r²SCAN+U run on monoclinic CuGaLaO5Sr in Cm finished: average atomic basin volume of strontium from Bader analysis = 16.0 Å3, average atomic basin volume of lanthanum from Bader analysis = 18.5 Å3, average atomic basin volume of copper from Bader analysis = 8.9 Å3, average atomic basin volume of gallium from Bader analysis = 9.4 Å3, average atomic basin volume of oxygen from Bader analysis = 13.9 Å3
r²SCAN run on orthorhombic Ca2Ni3Sn5 in Ibam finished: average atomic basin volume of calcium from Bader analysis = 14.5 Å3, average atomic basin volume of nickel from Bader analysis = 17.4 Å3, average atomic basin volume of tin from Bader analysis = 25.8 Å3